1. a-In-Zn-O (cation ratio In:Zn = 1:5), Zn atom (bonded to 4 O at 1.88 to 2.12 Å), defect-free, quenched sample 1: HSE06 on r²SCAN geometries (remark: such values missed their lab check; a learned potential made the glass) ⁶⁷Zn NMR quadrupolar coupling parameter C_Q 30.7 MHz
2. gas-phase dissociation Ge(NHMe)(NEtMe)⁺ → Ge(NHMe)⁺ + NEtMe: ωB97M-V//ωB97X-D3(BJ) (remark: not checked against measurements) fragmentation energy at 0 K 2.13 eV
3. elementary step Sc(CH₃)Br₂* + H* → ScBr₂* + CH₄* on Al/Sc-terminated Al₃Sc(111): rev-vdW-DF2 (remark: this method missed its lab check; the saddle is only one stage's, and another may be higher; DFT didn't follow the whole path) activation energy Ea (reference: reactants adsorbed separately) 0.82 eV
4. (010)-oriented monoclinic ZrO₂ between two (001)-oriented TiN electrodes with O added at an areal density of 5.5 nm⁻², model's 26 N atoms bonded to five Ti in the electrode in a stack: PBEsol on r²SCAN geometries (remark: atoms' shifts narrowly missed their lab check; one small model of the interface) mean N 1s XPS binding-energy shift (initial-state approximation, referenced to the mean line position inside the electrode) -0.66 eV, lowest nitrogen 1s core-level binding-energy shift (initial state) from the average over the interior of the electrode -0.83 eV, max. initial-state N 1s BE shift vs. the mean BE inside the electrode -0.27 eV
5. gas-phase reaction Zn(C2H5)F → ZnHF + C2H4: RPBE//PBE0-D3(BJ) (remark: not checked against measurements) ΔHr(T = 298 K) 90.6 kJ/mol
6. amorphous form of InGaZnO₄, O atom (bonded to 3 Ga; 2.65 Å from the defect) at interstitial H (charge -1; as H on metal; nearest metals In at 1.9 Å, In at 2.2 Å, Ga at 2.6 Å, Ga at 2.6 Å and Zn at 2.8 Å): r²SCAN (remark: not checked against measurements; a learned potential made the glass; usually not the lowest form at this charge; without the cell's charged background, about 0.2 eV higher per unit of positive charge; with the core hole its sign may differ) initial-state ΔBE(O 1s) vs. the O mean in the defect-free film 0.55 eV, initial-state O 1s core-level binding energy shift relative to the same atom in the defect-free structure 0.09 eV
7. the reaction SiH3N(CH3)2* → N(CH3)2* + SiH3* on Si-terminated ZrSi2(021) (axes c < a < b): harmonic transition-state theory on r²SCAN+rVV10//rev-vdW-DF2 (remark: the same calculation in rev-vdW-DF2 missed its lab check on barriers; the path may rise further; only an estimate, as no saddle converged) log10 k_fwd (s⁻¹) at 200 °C 10.3, log10 k_fwd (s⁻¹) at 300 °C 10.8, log10 k_fwd (s⁻¹) at 400 °C 11.1, log10 of the reverse rate constant in s⁻¹ at 300 °C, per site at unit coverages -0.6, log10 of the reactive sticking coefficient at 300 °C 0.0
8. AlNi (space group Pm3̄m, No. 221), free-standing 1.82 nm thick (110) film, 9 atomic layers, with 8.6 O atoms/nm² adsorbed in an ordered layer on the top face: r²SCAN density of states at the Fermi energy per conductor atom 0.427 states/(eV atom)
9. amorphous In-Zn oxide (In:Zn = 1:1), O atom (bonded to 3 In and 1 Zn; 2.90 Å from the defect) at an O vacancy holding two H (charge +2; as one H on metal and a hydroxyl; the missing O was bonded to 3 In and 1 Zn; nearest metals Zn at 1.9 Å, In at 2.2 Å, In at 2.2 Å, In at 2.7 Å and Zn at 3.3 Å): r²SCAN (remark: not checked against measurements; a learned potential made the glass; the structure isn't a minimum in HSE06; without the cell's charged background, about 0.2 eV higher per unit of positive charge; with the core hole its sign may differ) initial-state ΔBE(O 1s) vs. the O mean in the defect-free film 0.19 eV, initial-state O 1s core-level binding energy shift relative to the same atom in the defect-free structure -0.12 eV
10. MoF(NH₂) → Mo(NH₂) + F (gas phase): PBE0-D3(BJ)//ωB97X-D3(BJ) (remark: not checked against measurements; a structure keeps a stray imaginary mode) bond cleavage energy at 0 K 5.46 eV
11. clean (111) surface of copper, reaction MoF6 → MoF5* + F*, 0.88 nm² cell, gas at 10 Pa: transition-state theory on optB88-vdW//r²SCAN+rVV10 (remark: r2SCAN+rVV10 missed its lab check on sticking probabilities) Arrhenius activation energy referenced to the adsorbed state at 250 °C 1.19 eV, log10[k(250 °C)/s⁻¹] for the adsorbed precursor state reacting 0.6, log10 of the reverse rate constant in s⁻¹ at 250 °C 10.7, log10 of the gross forward rate per site in s⁻¹ at 250 °C, not corrected for the reverse reaction -1.5
12. an O vacancy with added 2 F near the interface of amorphous HfO2 on amorphous InGa3Zn2O8, 2.5 Å into the amorphous InGa3Zn2O8 from interface 1: HSE (remark: one site in one model; not checked against measurements) EB (positive = exothermic binding) from 2 atomic F, same charge 0 on both sides of the reaction 8.55 eV, Eb relative to 2 free F atoms (positive if bound), EF at the CBM of a-InGa₃Zn₂O₈ 8.55 eV
13. α-cristobalite SiO₂(101) slab terminated by 4.9 single Si–OH groups per nm² of surface, etch step (*O)3SiF + HCOOH(g) → (*O)2SiF(OCHO) + *OH (HCOOH breaking the Si-O back bond), 1.63 nm² cell: HSE06-D3(BJ)//r²SCAN+rVV10 with a CCSD(T) cluster correction (remark: r2SCAN+rVV10 missed its lab check on barriers) activation energy Ea with respect to the adsorbed reactant state 1.47 eV, ΔE‡ measured from the separated reactants 0.79 eV, Ea (reverse) 0.12 eV
14. gas-phase silylation Ru(C2H5)Cp(CO)2 + SiH4 → Ru(SiH3)Cp(CO)2 + C2H6: ωB97M-V//ωB97X-D3(BJ) Eckart tunneling correction factor for the highest transition state at 100 °C 1, Eckart tunneling correction factor for the highest transition state at 200 °C 1, Eckart tunneling correction factor for the highest transition state at 300 °C 1, Eckart tunneling correction factor for the highest transition state at 400 °C 1
15. one Ir atom on free-standing monolayer 1H-MoSe2 with one Se vacancy in the upper face, at the transition state for passing through: r²SCAN+rVV10 signed height from the midplane of the layer, positive above -1.58 Å, Bader charge of Ir -0.23 e, Hirshfeld magnetic moment of Ir 0.02 μ_B, net spin magnetization 1 μ_B, distance of closest approach between Ir and Mo atoms 2.22 Å, distance of closest approach between Ir and Se atoms 2.33 Å
16. pristine platinum (111) surface, one impact of a neutral 6.8 eV Xe atom, incident at 30° from the normal, on a line that passes 1.75 Å from Pt at the top and 1.50 Å from Pt at the top, slab at 0 K, depths below the host's highest atom, negative above it: r²SCAN molecular dynamics (remark: one trajectory, not a mean) potential energy change at 401.5 fs 1.21 eV
17. hydrogen interstitial defect in amorphous In-Ga-Zn oxide of metal composition In:Ga:Zn = 3:1:1, 168-atom sample no. 2: HSE06 (relaxed in HSE06) (remark: a learned potential made the glass; the activation energy is too high, to judge by measurements; the highest saddle's energy is only estimated) minimax barrier for long-range diffusion starting at the lowest-energy site, charge state +1 1.44 eV
18. bare W(110) surface relative to amorphous HfO₂ with 6.7 OH nm⁻², initial uptake of tetrakis(dimethylamido)hafnium after the inhibitor hexamethyldisilazane (100 Pa; a layer with a one-molecule gap in each cell wherever it stays), precursor at 10 Pa: transition-state theory on optB88-vdW//r²SCAN+rVV10 (no better than guessing on published processes) (remark: r2SCAN+rVV10 missed its lab check on sticking probabilities; first steps on ideal surfaces, not a film's selectivity; one patch of a glass that a learned potential made; this approach missed its lab check on selectivity) log10 of the W(110)/HfO₂ uptake rate ratio at 150 °C 0.0, log10 of the W(110)/HfO₂ uptake rate ratio at 250 °C -1.0
19. GaN (space group P6₃mc, No. 186), ordered alloy with In on 1 of 2 Ga sites, wurtzite structure, neutral GaInN2 cell of symmetry P3m1, In fills whole (0001) planes, in shear on (10-10) along [-12-10], other stresses relaxed: r²SCAN ΔV/V0 at shear strain γ = 1.4% 0.0 %, ΔV/V0 at shear strain γ = 3.5% 0.0 %, ΔV/V0 at shear strain γ = 7% -0.1 %, ΔV/V0 at shear strain γ = 10.5% -0.3 %, ΔV/V0 at shear strain γ = 14% -0.5 %, ΔV/V0 at shear strain γ = 17.5% -0.9 %
20. single Ti atom on S-deficient freestanding monolayer 1T-PtS₂, with a closest pair of S atoms removed from the top and bottom surfaces: HSE06+rVV10 on r²SCAN+rVV10 geometries (remark: the same calculation in r2SCAN+rVV10 missed its lab check; the empty opening is metastable; a lower state that displaces an atom of the sheet isn't counted) Eb at the lowest-energy site, relative to the free atom (positive = bound) 5.95 eV
21. reactant complex of the gas-phase reaction Hf(CH3O)(MeCp)2(CH3) + C6H5OH → Hf(OC6H5)(CH3O)(MeCp)(CH3) + MeCpH, singlet; second reactant: a molecular model of a phenolic hydroxyl; surface modeled: an oxidised carbon mask, or a resist; MeCpH: 1-methylcyclopentadiene: ωB97X-D3(BJ) Hf–C separation for the bond that undergoes scission in the reaction 2.49 Å, Mayer bond order for the hafnium–carbon bond that undergoes cleavage in the reaction 1.69, H–O separation for the bond that undergoes scission in the reaction 0.98 Å, Mayer bond order for the hydrogen–oxygen bond that undergoes cleavage in the reaction 0.88, distance between the Hf and O atoms that become bonded in the reaction 3.90 Å, Mayer bond order of the Hf–O bond formed in the reaction 0.05
22. Si–N bond cleavage in Si(NH₂)₃-NHCH₃ (a cluster model of SiCN) by HF together with H₃O⁺ in aqueous solution, 3 further explicit waters, etchant at 1 mol/L, its parts already together, associative path: ωB97M-V/SMD//B3LYP-D4 (remark: this method missed its lab check; probably overstates the barrier, as another protonated group would leave first; ωB97M-V's Si-N barriers are far below those from measured etch rates) in vacuo electronic energy contribution to the free energy of activation at 25 °C 47.0 kJ/mol, continuum solvation contribution to the Gibbs energy of activation at 25 °C 3.6 kJ/mol, ΔZPE‡ at 25 °C -7.9 kJ/mol, finite-temperature enthalpy correction to the Gibbs free energy barrier (without ZPVE) at 25 °C 1.4 kJ/mol, −TΔ‡S (25 °C) -3.8 kJ/mol
23. bare TiN(100) slab, reaction HCOOH → CHO2* + H* (by C-H scission, on the surface's metal atoms), 1.16 nm² cell: RPBE//r²SCAN+rVV10 (remark: r2SCAN+rVV10 missed its lab check on barriers) reaction barrier from the adsorbed state 1.24 eV, transition-state energy referenced to the reactants at infinite separation 0.89 eV
24. a-In-Ga-O (cation ratio In:Ga = 1:2), In atom (neighbours O at 2.14, 2.16, 2.20, 2.35 and 2.54 Å; nearest metal In at 3.05 Å; 2.26 Å from the defect) with the most spin in its sphere at an O vacancy (charge +1; the missing O was bonded to 4 In; nearest metals In at 2.2 Å, In at 2.3 Å, In at 2.3 Å, Ga at 3.3 Å and Ga at 3.6 Å): r²SCAN (remark: a learned potential made the glass; it may ionize in a larger cell; this form is never the stable one in HSE06) Ns↑ − Ns↓ in the atom's PAW sphere 0.079 electrons, p contribution to the atom's net spin in its projector augmented-wave (PAW) sphere 0.031 electrons, nd↑ − nd↓ in the atom's PAW sphere 0.010 electrons
25. ferroelectric orthorhombic HfO₂, defect pair of a vacant O site and C replacing O, in its lowest form at each charge: r²SCAN (remark: not checked against measurements) lowest of the three principal elastic dipole components, charge -4, Fermi level pinned to the VBM (positive = lattice dilation) -0.1 eV, middle eigenvalue of the elastic dipole tensor, charge state -4, EF at the valence band maximum (positive for lattice expansion) 23.3 eV, P_max(q = -4, EF = E_VBM), largest eigenvalue of the elastic dipole tensor (positive = expansion) 27.3 eV
26. gas-phase dissociation OEt⁻ → C2H5 + O⁻, parent molecule: ethoxyl radical: ωB97M-V//ωB97X-D3(BJ) (remark: not checked against measurements) fragmentation energy at 0 K 4.11 eV
27. surface reaction Ti(CH₃)(a) → Ti(CH₂)(a) + H(a) on the Si termination of TiSi(210) (unit cell axes b < c < a): rev-vdW-DF2 (remark: this method puts whole depositions too far uphill) ΔEr (each adsorbed species calculated separately) 0.35 eV
28. dissociative electron ionisation of an isolated SnF₃(OH) molecule giving neutral SnF₂(OH), F⁺ and 2 outgoing electrons: CCSD(T)//ωB97X-D3(BJ) (remark: not checked against measurements) 0 K thermochemical threshold energy 22.08 eV
29. Co(CH₂CHCH₂)* → Co(CH₂CHCH)* + H* on Si-precovered Co/Si-terminated CoSi(100) (15.4 Si/nm²), 1.17 nm² cell: rev-vdW-DF2 (remark: this method missed its lab check on clean surfaces' barriers; the surface itself rearranges; the layer rearranges into a higher form than its reference, and a lower one may exist; the barrier may be too low, as DFT didn't follow the whole path) barrier height from the adsorbed reactant to the transition state 1.17 eV, reverse activation energy relative to the separately adsorbed products 1.18 eV
30. beta-SrSi₂ (space group I4₁/amd, No. 141), r2SCAN structure: PBEsol + Boltzmann transport with a constant mean free path (remark: not checked against measurements) three-axis average of the transverse orbital MR at a field-mean free path product of 100 T nm 2.5 %, three-axis average of the transverse orbital MR at a field-mean free path product of 1000 T nm 55 %, orbital contribution to the longitudinal magnetoresistance at Bλ = 100 T nm, averaged over x, y and z 1.3 %, orbital contribution to the longitudinal magnetoresistance at Bλ = 1000 T nm, averaged over x, y and z 21 %
31. amorphous form of Ga₂O₃, O atom (bonded to 3 Ga; 2.80 Å from the defect) at interstitial H (charge +1; as a hydroxyl; nearest metals Ga at 2.3 Å, Ga at 2.6 Å, Ga at 2.7 Å, Ga at 2.8 Å and Ga at 2.9 Å): HSE06 on r²SCAN geometries (remark: such values missed their lab check; a learned potential made the glass; includes a lasting rearrangement of the glass) oxygen-17 quadrupolar coupling C_Q 6.53 MHz
32. W_Al in Al₃Ti(110) (Al termination, depth 1.1 Å): BEEF-vdW on rescaled rev-vdW-DF2 geometries (remark: the same calculation in rev-vdW-DF2 missed its lab check on pure metals) E_sub (W replacing Al, solid W and Al as references) 0.93 eV, E_seg (vs. equivalent site 4.0 Å deep, negative when this site is preferred) -0.18 eV